Sc3Rh2Ga9 in Immm by a learned potential, quasi-harmonic to first order, on a structure that the potential relaxed and DFT didn't -> mean linear thermal expansion at 300 K by a learned potential 12.4 10⁻⁶/K, mean linear thermal expansion from 300 to 1000 K by a learned potential 12.9 10⁻⁶/K, mean Grüneisen parameter at 300 K by a learned potential 1.71, thermal pressure coefficient at 300 K by a learned potential 4.08 MPa/K, thermal expansion along a at 300 K by a learned potential 13.0 10⁻⁶/K, thermal expansion along b at 300 K by a learned potential 10.5 10⁻⁶/K
S4 Sc5 Si1 in I4/m by a learned potential, quasi-harmonic to first order, on a structure that the potential relaxed and DFT didn't -> mean linear thermal expansion at 300 K by a learned potential 11.4 10⁻⁶/K, mean linear thermal expansion from 300 to 1000 K by a learned potential 12.4 10⁻⁶/K, mean Grüneisen parameter at 300 K by a learned potential 1.64, thermal pressure coefficient at 300 K by a learned potential 3.37 MPa/K, thermal expansion along a at 300 K by a learned potential 11.4 10⁻⁶/K, thermal expansion along b at 300 K by a learned potential 11.4 10⁻⁶/K
Cu2Sb-type MnAlGe in P4/nmm by a learned potential, quasi-harmonic to first order, on a structure that the potential relaxed and DFT didn't -> mean linear thermal expansion at 300 K by a learned potential 11.5 10⁻⁶/K, mean linear thermal expansion from 300 to 1000 K by a learned potential 12.3 10⁻⁶/K, mean Grüneisen parameter at 300 K by a learned potential 1.51, thermal pressure coefficient at 300 K by a learned potential 3.80 MPa/K, thermal expansion along a at 300 K by a learned potential 12.3 10⁻⁶/K, thermal expansion along b at 300 K by a learned potential 12.3 10⁻⁶/K
Ag1 Ga1 Mg2 Te4 in I-42m by a learned potential, quasi-harmonic to first order, on a structure that the potential relaxed and DFT didn't -> mean linear thermal expansion at 300 K by a learned potential 6.3 10⁻⁶/K, mean linear thermal expansion from 300 to 1000 K by a learned potential 6.8 10⁻⁶/K, mean Grüneisen parameter at 300 K by a learned potential 0.66, thermal pressure coefficient at 300 K by a learned potential 0.83 MPa/K, thermal expansion along a at 300 K by a learned potential 9.6 10⁻⁶/K, thermal expansion along b at 300 K by a learned potential 9.6 10⁻⁶/K
CaNiN in P42/mmc by a learned potential, quasi-harmonic to first order, on a structure that the potential relaxed and DFT didn't -> mean linear thermal expansion at 300 K by a learned potential 7.8 10⁻⁶/K, mean linear thermal expansion from 300 to 1000 K by a learned potential 9.1 10⁻⁶/K, mean Grüneisen parameter at 300 K by a learned potential 1.06, thermal pressure coefficient at 300 K by a learned potential 2.40 MPa/K, thermal expansion along a at 300 K by a learned potential 4.6 10⁻⁶/K, thermal expansion along b at 300 K by a learned potential 4.6 10⁻⁶/K